DFT results

We ran r2SCAN meta-GGA on the (010) face of monoclinic Mo₃TaW [#8] (film thickness 8.9 Å) (remark: doubtful: it includes the strain energy of another functional's geometry) and found that its γ_surf is 3.11 J m⁻².
When the (112̄0) face of rhombohedral InNPSc [#160] (film thickness 7.5 Å) is calculated with GGA-PBE (remark: doubtful: it includes the strain energy of another functional's geometry), the γ_surf is 0.52 J m⁻².
We ran GGA-PBEsol on the (100) face of tetragonal Co₂Si₂Zr [#139] (film thickness 7.4 Å) and found that its γ_surf is 2.90 J m⁻².
We ran GGA-PBEsol on the (112̄0) face of trigonal CNNb₂ [#156] (film thickness 9.8 Å) and found that its γ_surf is 1.71 J m⁻².
We ran PET-OMat-S (machine-learned potential) on the (001) face of monoclinic Al₂Cu₂Pt [#12] (film thickness 13.4 Å) and found that its γ_surf is 1.51 J m⁻².
We ran GGA-PBEsol on the (11-20) surface of MgCd3Se2Te2 [P3m1] (11.3 Å film) (remark: doubtful: it includes the strain energy of another functional's geometry) and found that its γ_surf is 0.33 J m⁻².
We ran GGA-PBE on the (100) face of tetragonal hafnium silicon telluride (HfSiTe) [#129] (film thickness 3.7 Å) and found that its γ_surf is 1.30 J m⁻².
We ran GGA-PBEsol on the (0001) face of rhombohedral metallic silver (Ag) [#166] (film thickness 14.0 Å) and found that its γ_surf is 0.99 J m⁻². Measurements on Ag (Fm-3m) find a mean surface energy of 1.14 J/m² (crystal-vapor).